compound & case & theory & remark & E_rxn to the isolated products [eV] & E_rxn to the adsorbed product state [eV] & desorption energy (E_des) of the gas-phase product [eV] \\
\hline
W(110) with a terrace O coverage of 3.5 nm⁻² & etch step *WO2 + *O → WO3(g) (the W is an adatom, and takes O from the terrace), 1.13 nm² supercell & rev-vdW-DF2//r2SCAN+rVV10 & not checked against measurements & 6.49 & 0.58 & 5.91 \\